First-principles data

Formula; Method; Remark; Result
I41/amd Sn(100) on Pnma CoB(210); r2SCAN+rVV10; -; "work per unit area to separate the interface into two free surfaces 1.99 J/m^2; shortest nearest-neighbor distance across the interface 2.44 Å; work function of Sn minus that of CoB -1.27 eV"
film of AlAs (110) on ZrGeTe4 (010), lattice match 2; r2SCAN+rVV10; -; "work per unit area to separate the interface into two free surfaces 0.169 J/m^2; shortest nearest-neighbor distance across the interface 2.81 Å; interface dipole 0.181 eV"
film of hexagonal BN (0001) on RbLuO2 (0001); r2SCAN+rVV10; -; "work per unit area to separate the interface into two free surfaces 0.202 J/m^2; shortest nearest-neighbor distance across the interface 3.48 Å; interface dipole 0.171 eV"
film of TiN (100) on VB (010); r2SCAN+rVV10; -; "work per unit area to separate the interface into two free surfaces 6.02 J/m^2; shortest nearest-neighbor distance across the interface 1.96 Å; work function of TiN minus that of VB -1.14 eV"
P4/nmm CuMnAs(100) on P63/mmc C(0001); r2SCAN+rVV10; -; "work per unit area to separate the interface into two free surfaces 0.399 J/m^2; shortest nearest-neighbor distance across the interface 3.41 Å; work function of CuMnAs minus that of C 0.0607 eV"
film of InGa3N4 (010) [wurtzite (11-20)] on ZnSiAs2 (100); r2SCAN+rVV10; -; "work per unit area to separate the interface into two free surfaces 1.15 J/m^2; shortest nearest-neighbor distance across the interface 1.79 Å; interface dipole -0.701 eV"
film of Pt (111) on Mg (0001), lattice match 2; r2SCAN+rVV10; -; "work per unit area to separate the interface into two free surfaces 3.71 J/m^2; shortest nearest-neighbor distance across the interface 2.47 Å; work function of Pt minus that of Mg 1.84 eV"
film of PtF4 (110) on Th3N4 (0001); r2SCAN+rVV10; -; "work per unit area to separate the interface into two free surfaces 3.72 J/m^2; shortest nearest-neighbor distance across the interface 2.00 Å; interface dipole 2.98 eV"
film of TiN (100) on OsAs2 (101); r2SCAN+rVV10; this method failed a lab check: work of separation; work per unit area to separate the interface into two free surfaces 1.55 J/m^2
I4/mmm In(101) on P63/mmc Nb2GaC(0001); r2SCAN+rVV10; -; "work per unit area to separate the interface into two free surfaces 3.28 J/m^2; shortest nearest-neighbor distance across the interface 2.94 Å; work function of In minus that of Nb2GaC -0.791 eV"
Pbcn V2C(010) on C2/m ZnV2O6(001); r2SCAN+rVV10; this method failed a lab check: work of separation; work per unit area to separate the interface into two free surfaces 3.40 J/m^2
film of Y2BiO2 (101) on monoclinic BiVO4 (010); r2SCAN+rVV10; this method failed a lab check: work of separation; work per unit area to separate the interface into two free surfaces 1.26 J/m^2
I-42d CuGaS2(101) on P63/mmc GaS(0001); r2SCAN+rVV10; -; "work per unit area to separate the interface into two free surfaces 0.177 J/m^2; shortest nearest-neighbor distance across the interface 2.33 Å; interface dipole 0.722 eV"
Im-3m Mo(110) on C2/c Bi2Se3O10(100); r2SCAN+rVV10; this method failed a lab check: work of separation; work per unit area to separate the interface into two free surfaces 3.86 J/m^2
film of HfC (100) on Te2O5 (001); r2SCAN+rVV10; this method failed a lab check: work of separation; work per unit area to separate the interface into two free surfaces 1.26 J/m^2
film of La2O2Se (0001) on cubic GeTe (100), lattice match 2; r2SCAN+rVV10; -; "work per unit area to separate the interface into two free surfaces 0.648 J/m^2; shortest nearest-neighbor distance across the interface 1.84 Å; interface dipole -1.11 eV"